## Mg6Y2Zr(10-10) surface (space group P6/mmm, #191), 7.7 Å film
PBEsol results
electronic density of states near the Fermi level (within about 0.2 eV): 1.243 states/eV per atom